Simulation summary

crystal	symmetry	case	functional	calculated band gap E$_g$ [eV]
(001)-oriented Pd$_2$SnP surface	Pnma, No. 62	13.6 Å thick film	PBEsol	0.00